Within HSE06, a neutral Ti-on-Zn antisite in Ti3ZnN (Pm-3m) (35-atom cell) is found to have a density of states within about 0.4 eV of the Fermi energy of 0.479 states/eV per atom. Within r2SCAN+SOC, Pb_In in In2Mg5Zn (C2/m) (on 1 of 8 sublattice sites) is found to have a density of states within about 0.4 eV of the Fermi energy of 0.359 states/eV per atom. Cu_i^{0} in Cl3V (P-31m) (24-atom simulation cell) was studied in rVV10, where its density of states within about 0.4 eV of the Fermi energy equals 0.601 states/eV per atom, its spin polarization ratio near the Fermi energy equals 99.59 %, its total magnetic moment per cell equals 13 Bohr magnetons and its max. atomic spin moment ms equals 1.895 Bohr magnetons. Within LDA, AlNb2V3 (R-3m) is found to have a density of states within about 0.4 eV of the Fermi energy of 1.102 states/eV per atom. AgFeNi6 (P4/mmm) was studied in PBEsol, where its density of states within about 0.4 eV of the Fermi energy equals 1.040 states/eV per atom, its spin polarization ratio near the Fermi energy equals -52.21 % and its max. atomic spin moment ms equals 2.783 Bohr magnetons. Within r2SCAN+SOC, v_Pt^{0} (site 4 of 4) in Ca2HfP3Pt7 (I-4m2) (26-atom simulation cell) is found to have a density of states within about 0.4 eV of the Fermi energy of 0.319 states/eV per atom. Ge substituting for Sb in CuSbAs2 (I-42d) (1 in 8) was studied in r²SCAN, where its density of states within about 0.4 eV of the Fermi energy equals 0.178 states/eV per atom. A neutral Mg-on-Sc antisite in MgSc3O (Pm-3m) (40-atom cell) was studied in PBEsol, where its density of states within about 0.4 eV of the Fermi energy equals 0.733 states/eV per atom. Within r2SCAN+rVV10, Pb_Ni (site 2 of 2) in La4Ni3O8 (I4/mmm) (on 1 of 6 sublattice sites) is found to have a density of states within about 0.4 eV of the Fermi energy of 0.092 states/eV per atom, a spin polarization ratio near the Fermi energy of 32.09 %, a total magnetic moment per cell of 3.996 Bohr magnetons and a max. atomic spin moment ms of 0.877 Bohr magnetons. Bi2Ca3NSc (Immm) was studied in GAM, where its density of states within about 0.4 eV of the Fermi energy equals 0.154 states/eV per atom. Co3Ge3RuSi (R3) was studied in BEEF-vdW, where its density of states within about 0.4 eV of the Fermi energy equals 0.612 states/eV per atom, its spin polarization ratio near the Fermi energy equals -25.86 % and its max. atomic spin moment ms equals 0.331 Bohr magnetons. A neutral Pt vacancy (site 2 of 5) in Y3TaPt12 (P4/mmm) (32-atom cell) was studied in r²SCAN, where its density of states within about 0.4 eV of the Fermi energy equals 0.460 states/eV per atom. Within r2SCAN+rVV10, Pb_Mo in MoP (P3m1) (on 1 of 18 sublattice sites) is found to have a density of states within about 0.4 eV of the Fermi energy of 0.414 states/eV per atom. Within LDA, Ta_Nb^{0} (site 3 of 4) in AsNb4P7Ta4 (Cm) (32-atom simulation cell) is found to have a density of states within about 0.4 eV of the Fermi energy of 0.217 states/eV per atom. Within r²SCAN, Cd_Al (site 2 of 2) in Al3Fe4V (P4/mmm) (on 1 of 12 sublattice sites) (remark: doubtful) is found to have a density of states within about 0.4 eV of the Fermi energy of 0.562 states/eV per atom, a total magnetic moment per cell of 7.95 Bohr magnetons and a max. atomic spin moment ms of 2.567 Bohr magnetons. P_C (site 1 of 7) in C7Mo3Nb2W2 (P3m1) (4.76% P substitution) was studied in SCAN+rVV10, where its density of states within about 0.4 eV of the Fermi energy equals 0.331 states/eV per atom. Mn_Mo (site 3 of 3) in Mo3Rh5 (Amm2) (on 1 of 12 sublattice sites) was studied in vdW-DF2, where its density of states within about 0.4 eV of the Fermi energy equals 0.858 states/eV per atom, its spin polarization ratio near the Fermi energy equals 1.27 %, its total magnetic moment per cell equals 1.819 Bohr magnetons and its max. atomic spin moment ms equals 2.533 Bohr magnetons. Within r2SCAN+D3(BJ), S_Pt^{0} in PtS4V (C2/m) (36-atom simulation cell) is found to have a density of states within about 0.4 eV of the Fermi energy of 0.262 states/eV per atom, a spin polarization ratio near the Fermi energy of 57.94 %, a total magnetic moment per cell of 6.053 Bohr magnetons and a max. atomic spin moment ms of 1.298 Bohr magnetons. MnSe8Ta3 (Imm2) was studied in r²SCAN (remark: not the ground state), where its density of states within about 0.4 eV of the Fermi energy equals 0.392 states/eV per atom, its spin polarization ratio near the Fermi energy equals -23.94 % and its max. atomic spin moment ms equals 3.150 Bohr magnetons. Within r2SCAN+D3(BJ), At2CIn2 (P-3m1) is found to have a density of states within about 0.4 eV of the Fermi energy of 0.312 states/eV per atom. Within r²SCAN, La6Sn2NO (Fm-3m) is found to have a density of states within about 0.4 eV of the Fermi energy of 0.748 states/eV per atom. Within HSE06, Pb substituting for Si in ThSi2-type YSi2 (I41/amd) (1 in 20) is found to have a density of states within about 0.4 eV of the Fermi energy of 0.322 states/eV per atom. Within r²SCAN, W substituting for Ta (15-fold site) in Ta7Ir6 (R-3m) (1 in 28) is found to have a density of states within about 0.4 eV of the Fermi energy of 0.766 states/eV per atom. Sn_Cd (6-fold site) in Au3Cd5 (C2/c) (on 1 of 20 sublattice sites) was studied in r2SCAN+SOC (remark: doubtful), where its density of states within about 0.4 eV of the Fermi energy equals 0.244 states/eV per atom.